Calculated properties

* Ru2Al3 (I4/mmm), Mg migration by the vacancy mechanism, on Al's site, paired with a vacancy of Al: optB86b-vdW on r²SCAN geometries (remark: not checked against measurements; an upper bound; activation energies built on it missed their lab check) Em in the (001) plane 0.98 eV, upper bound on the migration barrier for three-dimensional diffusion 3.42 eV, peak energy of the highest impurity–vacancy exchange step, measured from the most strongly bound impurity–vacancy pair 0.50 eV
* V_O–F complex near the a-HfO2/a-Al2O3 interface, d_int = 0.1 Å (in a-Al2O3, from interface #1): HISS (remark: one site in one model; the defect moves or rebonds away from this site; a lower structure may be missing; includes a wider rearrangement of the stack; not checked against measurements) passivation energy with respect to molecular F2 for EF at midgap of amorphous HfO2 (exothermic < 0) -3.37 eV, reaction energy of passivation by HF with release of 1/2 H2, Fermi level at midgap of amorphous HfO2 (negative = exothermic) -0.33 eV
* Cu (Fm-3m), ordered alloy with Bi on 1 of 16 Cu sites, neutral Cu15Bi cell of symmetry Im-3m: r²SCAN average lattice parameter a referred to the host unit cell 3.678 Å
* indium(III) phosphide, osmium dopant on an indium site, N↑ − N↓ equivalent to 0 μB at q = +1 and 1 μB at q = 0: HISS + one-dimensional multiphonon theory with HSE06 coupling (remark: from an extrapolated curve; other routes probably dominate; such values missed their lab check badly, and real capture can be far faster) direct multiphonon-emission cross section for conduction-band electron capture at 300 K, q = +1 1.3e-18 cm²
* monoclinic La:HfO2 (space group P21/c) with 12.5% La on the cation sublattice, 3.12% compensating vacancies on the O sublattice and sequential dopant filling of adjacent cation layers perpendicular to the polar phase's c axis, σ = 0, Hf28La4O62 supercell: r²SCAN+rVV10 effective coordination number of La 7.1, mean bond length around La 2.426 Å, effective coordination number of Hf 6.4, mean bond length around Hf 2.119 Å, effective coordination number of O 3.2, mean bond length around O 2.134 Å
* clean Mo(110), C atom (bonded to 3 H and C; one of 6 alike) of intact adsorbed W(NtBu)2(NMe2)2, surface concentration Γ = 0.65 nm⁻²: RPBE ΔSCF on r²SCAN+rVV10 geometries (remark: not checked against measurements; partly dissociated, with a bond stretched by over 18%; at best metastable, as a reacted form is lower) core-level C 1s binding-energy shift (relative to C bonded to 3 H and C in gaseous W(NtBu)2(NMe2)2, after adding the adsorbate-free surface's work function) -0.92 eV
* gas-phase dissociation SnCl2(OiPr) → SnCl2 + OiPr: CCSD(T)//ωB97X-D3(BJ) (remark: not checked against measurements) ΔE_diss(0 K) 1.49 eV
* oxidative addition IrH(PF3)3(g) + SiH2Cl2(g) → IrH(SiH2Cl)Cl(PF3)3(g): transition-state theory with Eckart tunneling on ωB97M-V//ωB97X-D3(BJ) (remark: this method missed its lab check on rates; may be far slower at low pressure) log10 of the fraction of collisions leading to reaction at 100 °C (high-pressure limit) -9.0, log10 of the fraction of collisions leading to reaction at 200 °C (high-pressure limit) -8.6, log10 of the fraction of collisions leading to reaction at 300 °C (high-pressure limit) -8.3, log10 of the fraction of collisions leading to reaction at 400 °C (high-pressure limit) -8.1
* gas-phase dissociation Cr(CO)5(SMe2)⁻ (in loosely held pieces) → Cr(CO)5⁻ + Me2S: ωB97M-V//ωB97X-D3(BJ) (remark: not checked against measurements) dissociation energy D_0 0.24 eV
* 4H-silicon carbide, vanadium dopant on a silicon site, 4H polytype, charge 0, spin 1/2, on the quasi-cubic site of Si, about Cs symmetry, nucleus: Si with 4 C at 1.87 to 1.89 Å, 3.09 Å from the atom with the most spin, mean of 2 alike, the higher in isotropic coupling's size of 2 such: PBEsol on HSE06 geometries (remark: a mean over unlike nuclei or directions; not a gapped ground state in this method) atomic spin population (Voronoi partitioning) 0.008 electrons
* Ru(0001), with a quarter layer of O in hcp hollows (2×2), band of the rock of CH2 bonded to C and two Ru (one mode per cell) at the reacting site after the step ZnEt2 → ZnEt* + Et*, 1.0 nm² cell: rev-vdW-DF2 (remark: such values missed their lab check in r2SCAN+rVV10; the product may have lower forms) vibrational frequency in the harmonic approximation 511 cm-1
* amorphous In-Ga oxide (In:Ga = 1:5), O atom (bonded to 1 In and 2 Ga at 1.83 to 2.34 Å), defect-free, quenched sample 3: HSE06 on r²SCAN geometries (remark: such values missed their lab check; a learned potential made the glass) nuclear quadrupole coupling constant C_Q of ¹⁷O 5.85 MHz
* clean Nb(110), ordered monolayer of the carboxylic acid C5H10O2 (R-COOH → RCOO* + ½ H2, R = butyl), surface density 5.21 molecules per nm², 2 in each cell: optB88-vdW on rev-vdW-DF2 geometries (remark: this kind of calculation missed its lab check; such changes were mostly too negative; noisy by about 0.05 eV; a carboxylate has bent over, and binds through its carbon too) change in work function after coating (Δφ) -1.09 eV
* palladium silicide (P-62m), bound B–vacancy pair, with the vacancy on the Si site,, energetically most favorable Si site: r²SCAN+rVV10 on rescaled r²SCAN geometries (remark: not checked against measurements; includes the vacancy's move to another kind of site) log₁₀ cv for 50% B trapping at 100 °C (cv in vacancies per host atom) -24.4, log₁₀ cv for 50% B trapping at 400 °C (cv in vacancies per host atom) -13.7, log₁₀ cv for 50% B trapping at 800 °C (cv in vacancies per host atom) -8.7
* Si4O5N2/Si(001), added F atom (bonded to 1 Si at 1.70 Å; 0.9 Å into the Si from the interface) at a regular Si-Si bond with added F (charge -1; 1.0 Å into the Si from the interface) in a stack: r²SCAN ΔSCF on HSE06 geometries (remark: atoms' shifts narrowly missed their lab check; one small model of the interface; atoms move off their sites; a bond of the stack has broken) F 1s BE (vs. Si VBM, calibrated to one measured peak) 683.27 eV
* (0001)-oriented β-Si3N4 with 6.0 NH2 and 6.0 NH surface species per nm², band of the antisymmetric Si-N stretch of NH bonded to two Si (2 modes per cell) at the reacting site after the step N-H* + HfI4 → N-HfI3* + HI, 1.5 nm² surface cell: GGA-PBEsol (remark: not checked against measurements; the product may have lower forms; rough, from few k-points) integrated IR absorption intensity per cell, summed over both in-plane polarisations 680 km/mol